First-principles data

BaCu2Si (Pmmn), (010) surface, 13.1 Å film by vdW-DF-cx (remark: doubtful: it includes the strain energy of another functional's geometry) -> surface energy 1.1 J/m²
PtCu (Pmc21), (110) surface, 7.9 Å film by DFT (r2SCAN) -> surface energy 2.0 J/m²
Ag5Al6(001) (C2/m), film thickness 13.3 Å by MS0 (remark: doubtful: it includes the strain energy of another functional's geometry) -> surface energy 1.2 J/m²
IrRh(001) (Pmmn), film thickness 10.8 Å by DFT (LDA) -> surface energy 3.2 J/m²
Sc4AsTe3 (I4/mmm), (100) surface, 5.7 Å film by HSEsol (remark: doubtful: it includes the strain energy of another functional's geometry) -> surface energy 0.4 J/m²
FeCo3Ga2(110) (P4/mmm), film thickness 6.0 Å by HSE12s (remark: doubtful: it includes the strain energy of another functional's geometry) -> surface energy 1.0 J/m²
MgZr4Cu(110) (P4/mmm), film thickness 8.8 Å by EAM (force field) -> surface energy 1.5 J/m²
CaPtGeSi2(100) (I4mm), film thickness 6.4 Å by DFT (LDA) (remark: doubtful: it includes the strain energy of another functional's geometry) -> surface energy 1.1 J/m²
Ag2AuGaF6(010) (C2/m), film thickness 4.3 Å by r2SCAN+D3(BJ)-ATM (remark: doubtful: it includes the strain energy of another functional's geometry) -> surface energy 0.4 J/m²
K3Cl2I(11-20) (P-3m1), film thickness 11.4 Å by rVV10 (remark: doubtful: it includes the strain energy of another functional's geometry) -> surface energy 0.3 J/m²
KClF2(11-20) (R-3m), film thickness 10.8 Å by HSEsol (remark: doubtful: it includes the strain energy of another functional's geometry) -> surface energy 0.2 J/m²
ordered Sc0.6Ga0.4N(010) (Immm), film thickness 6.7 Å by DFT-PBEsol -> surface energy 1.1 J/m²
Mg6Pd5Sn(001) (Immm), film thickness 13.3 Å by PET-OMAD-S (machine-learned potential) -> surface energy 1.1 J/m²
Sc5IrPt4(101) (P4/mmm), film thickness 12.8 Å by vdW-DF-cx (remark: doubtful: it includes the strain energy of another functional's geometry) -> surface energy 2.3 J/m²
B4NP2As(010) (Cm), film thickness 6.1 Å by DFT (LDA) (remark: doubtful: it includes the strain energy of another functional's geometry) -> surface energy 0.8 J/m²
Cr4AuGeC2(11-20) (P-6m2), film thickness 4.3 Å by DFT-PBEsol -> surface energy 2.5 J/m²
Pt2Ni3Al5(101) (P4/mmm), film thickness 5.8 Å by PET-OMAD-S (machine-learned potential) -> surface energy 2.0 J/m²
TaPt2Si3 (Pmc21), (010) surface, 9.3 Å film by DFT (r2SCAN) -> surface energy 2.4 J/m²
V2MoMn(110) (Fm-3m), film thickness 8.3 Å by DFT (r2SCAN) -> surface energy 3.1 J/m²
ScZr2Au6(100) (C2/m), film thickness 8.6 Å by DFT-PBEsol -> surface energy 2.0 J/m²
TiCu2(10-10) (P6_3/mmc), film thickness 8.3 Å by hybrid DFT (HSE06) (remark: doubtful: it includes the strain energy of another functional's geometry) -> surface energy 1.7 J/m²
ZrVAg(101) (P4/nmm), film thickness 11.8 Å by r2SCAN+SOC (remark: doubtful: it includes the strain energy of another functional's geometry) -> surface energy 1.8 J/m²
BaCuBi(110) (I4_1md), film thickness 5.0 Å by DFT (LDA) (remark: doubtful: it includes the strain energy of another functional's geometry) -> surface energy 0.8 J/m²
Rb2NiCl5(100) (I4mm), film thickness 17.6 Å by r2SCAN+rVV10 -> surface energy 0.2 J/m²
Pu2Ni2In(100) (P4/mbm), film thickness 10.6 Å by DFT (r2SCAN) (remark: not the ground state; doubtful: it includes the strain energy of another functional's geometry) -> surface energy 0.7 J/m²
CsZnAs (C2/m), (010) surface, 6.3 Å film by DFT-PBEsol -> surface energy 0.5 J/m²
V5Ru2Fe(100) (I4/mmm), film thickness 8.3 Å by HISS (remark: doubtful: it includes the strain energy of another functional's geometry) -> surface energy 3.3 J/m²
Pt2PdTe6(10-10) (P-31m), film thickness 12.1 Å by DFT (r2SCAN) -> surface energy 0.8 J/m²
NbRhAl2(110) (P4/mmm), film thickness 6.2 Å by DFT-PBEsol -> surface energy 2.1 J/m²
Ru2Co3Ni(11-20) (P3m1), film thickness 7.8 Å by HSEsol (remark: doubtful: it includes the strain energy of another functional's geometry) -> surface energy 2.5 J/m²
Sr2SiF8(001) (C2/m), film thickness 8.7 Å by DFT (r2SCAN) -> surface energy 0.6 J/m²
Pb3SnS3Se(11-20) (R3m), film thickness 6.3 Å by DFT-PBEsol (remark: doubtful: the cell's symmetry or starting geometry may have kept it from a lower structure) -> surface energy 0.5 J/m²